Computed values

Calculations on cleavage of hydrogen from surface-bound SiH3CH3, with SiH2CH3 and H both staying adsorbed, on tetragonal MoSi2(112) terminated by silicon with harmonic transition-state theory on RPBE//rev-vdW-DF2 yield a log10 kb (s⁻¹ per site, unit coverages) at 300 °C of -0.9 and a reactive sticking coefficient at 300 °C (log10) of -8.5.

Calculations on the reaction Zn(C2H5)2F* + MoOF3* → MoO(C2H5)F3* + Zn(C2H5)F* on Mo(110) with harmonic transition-state theory on rev-vdW-DF2 (remark: this method missed its lab check on barriers; the barrier may be far too high, as the path may not begin at the reactant's lowest pose; only an estimate, as no saddle converged) yield a log10 kb (s⁻¹ per site, unit coverages) at 300 °C of 2.9.

With harmonic transition-state theory on rev-vdW-DF2, we obtain for Ru(CH3C(CH)C(CH2)CH3)(CO)3(ads) → Ru(CO)3(ads) + CH3C(CH)C(CH2)CH3(ads) on Ru(10-11) (remark: this method missed its lab check on barriers; a ligand is bound by another atom than usual) a log10 kb (s⁻¹ per site, unit coverages) at 300 °C of 7.7.